Compound & System & Theory & Remark & Result \\
\hline
amorphous InGaZnO₄ cooled from the melt at 3 K/ps & Ga atom (bonded to 4 O; 3.95 Å from the defect) at an O vacancy holding one H (charge -1; as H on metal; the missing O was bonded to 2 Ga and 1 Zn; nearest metals Zn at 1.4 Å, Ga at 1.4 Å, Ga at 2.0 Å, Zn at 3.4 Å and Zn at 3.7 Å) & HSE06 on r2SCAN geometries & such values missed their lab check; a learned potential made the glass; it may ionize in a larger cell; metals trap two of the electrons, and in HSE06 such forms are almost never as stable as charge +1 & gallium-71 quadrupolar coupling C_Q -9.3 MHz \\
Ru(CH₃CH(CH₂)CH₃)Cl₃* → RuCl₃* + CH₃CH(CH₂)CH₃* on the Al-terminated RuAl(100) surface & - & harmonic transition-state theory on rev-vdW-DF2 & this method missed its lab check on barriers; a bond is so stretched that an adsorbate may be little more than its pieces & lg(k_rev/s⁻¹) at 300 °C, site-normalised, unit coverages 3.7 \\
amorphous Si₃₆O₇₅H₆ cell representing SiO₂ with one OH per six silicon atoms & one HCl molecule & PBE0-D3(BJ) on r2SCAN+rVV10 geometries & not checked against measurements; the glass is a bond-switching model; in some cells the top is approximate, as no saddle converged, or a lower path may be missing & overall permeation barrier along the optimal minimum-energy path (MEP) through the glass, referenced to the isolated gas species (5-cell median) 0.79 eV; overall diffusion barrier along the optimal minimum-energy path (MEP) through the glass, referenced to the lowest-energy site (5-cell median) 1.18 eV \\
clean Cu(111) surface & tetrakis(ethylmethylamido)hafnium adsorbed on a full inhibitor layer of acetylacetone (enol) (bound by Hacac → C5H7O2* + ½ H2; 2.7 per nm²), 1.48 nm² supercell & transition-state theory on rev-vdW-DF2//r2SCAN+rVV10 & not checked against measurements; the inhibitors move aside, over an unknown barrier; with estimated vibrations & Arrhenius Ea for molecular desorption at 250 °C 0.96 eV; log10 of the rate coefficient for molecular desorption in s⁻¹ at 150 °C 9.7; log10 of the rate coefficient for molecular desorption in s⁻¹ at 250 °C 11.9 \\
orthorhombic Hf₀.₅Zr₀.₅O₂ film between (001)-oriented tungsten electrodes, with 6.0 extra oxygen atoms per square nanometer & W atom (bonded to 1 H at 1.86 Å, 2 O at 2.16 to 2.17 Å and 6 W at 2.66 to 3.41 Å; bonded to the added H; in the electrode's outer plane that the polarization points towards) at interstitial H (0.4 Å outside the electrode's outer plane that the polarization points towards) in a stack & LAK ΔSCF on r2SCAN geometries & atoms' shifts narrowly missed their lab check; one small model of the interface; the stack has a lower, rebuilt form & XPS binding energy of W 4f7/2 with respect to the Fermi level, calibrated to a single experimental line 31.33 eV; W 4f XPS peak shift on the binding-energy scale, measured from the mean position inside the defect-free electrode 0.30 eV \\
a-Si₃N₄ slab terminated by NH₂ (4.3 nm⁻²) and NH (4.3 nm⁻²) & reaction N-[C4H8O]* + HfCp2Me2 → N-Hf(C5H5)2Me* + [C4H8O]Me* (HfCp2Me2 = bis(cyclopentadienyl)dimethylhafnium) at a full inhibitor layer of butanal (bound by butanal → C4H8O*; 0.9 per nm²), 1.16 nm² supercell & r2SCAN+rVV10 & not checked against measurements; a structure isn't fully relaxed; from a constrained structure, not a true saddle; its edge-sharing tetrahedra may be unusually reactive; one patch of a glass that a learned potential made; the slab has a lower form & ETS − E(separated reactants) 3.70 eV; transition-state energy relative to the adsorbed state 4.60 eV \\
low quartz (SiO₂) & Nᵢ center, most favourable atomic arrangement for each defect charge & DFT-HSE06 & the supercell may bias an open shell's anisotropy; not checked against measurements & CTL (0/-1) referenced to the valence band edge, cell volume changed hydrostatically by -1.5% 4.914 eV; CTL (0/-1) referenced to the valence band edge, cell volume changed hydrostatically by +1.5% 5.030 eV; defect level E(0/-1) − Ev, (001) biaxial strain of -2% 4.893 eV; defect level E(0/-1) − Ev, (001) biaxial strain of +2% 5.071 eV; (0/-1) charge transition level above the VBM at -1% strain under uniaxial stress along [100], most favorable defect orientation 4.933 eV; (0/-1) charge transition level above the VBM at +1% strain under uniaxial stress along [100], most favorable defect orientation 4.933 eV \\
polar o-ZrO₂ co-doped with cation-site Nb (12.5%) and anion-site N (6.25%) & zero pressure, one Zr₂₈Nb₄O₆₀N₄ SQS & DFT-HSE06 & - & average clamped static dielectric constant 27.5; εaa(0) at fixed strain, a being the long axis 22.2; static dielectric tensor component ε22 at constant strain 29.3; static dielectric tensor component ε33 at fixed strain, with 3 along the polar axis c 30.9 \\
H/Si(100)-(2×1) (1 ML, one H per dimer atom) & C atom (in CH3O; bonded to 3 H and O) of reacted HCHO (turned into CH3O (with H from the slab, on Si)), 0.85 nm⁻² coverage & PBEsol ΔSCF on r2SCAN+rVV10 geometries & other products may be lower & binding energy Eb of the carbon 1s level with respect to the vacuum level of the surface without adsorbates (calibrated to one measured line) 290.79 eV \\
TiO₂/SiO₂ superlattice (rutile phase, (001) stacking) & 3 and 3 cation planes in turn, stress-free, space group Amm2, the ideal rutile cell's axes a ≤ b, single domain at 0 K and fixed strain & r2SCAN+rVV10 with PBEsol's Born charges and ε∞ & this method missed its lab check; the cell is polar, so this may be a frozen ferroelectric's response; undoped rutile TiO2 comes out much too soft & average static permittivity ⟨εs⟩ 34.3; out-of-plane static dielectric constant 21.9; zero-frequency relative permittivity along a 40.5; static εr along b 40.5; static εr along c 21.9 \\
one rhodium atom on an unsupported 1H-phase MoS₂ monolayer with one sulfur vacancy on the upper side & - & r2SCAN+rVV10 & not checked against measurements & permeation barrier through the sheet from the upper side, relative to the adsorption site where the atom lands 4.95 eV; Ea for penetration of the sheet from below, from the landing site 3.27 eV \\
gas-phase H-loss channel [AlHCl]⁺ → [AlCl]⁺ + H & - & ωB97M-V//ωB97X-D3(BJ) & not checked against measurements & dissociation energy at 0 K 3.31 eV \\